First-principles data

When a free-standing (001) film of 6 cation layers cut from polar orthorhombic (Pca21) ZrO2 (polar axis c, 1×2 cell, with 2 × (OH⁻ added on the positive face and H⁺ added on the negative face), doped with 2 Nd for Zr and 1 O vacancy per 53 Å² cell, dopants in the outermost cation layer at the polarization's negative face) is calculated with r2SCAN on r2SCAN+rVV10 geometries (remark: the same calculation in r2SCAN+rVV10 missed its lab check; includes a rearrangement of a face with the dopants in the middle), the segregation energy from the film center, negative if favorable is -0.493 eV per Nd.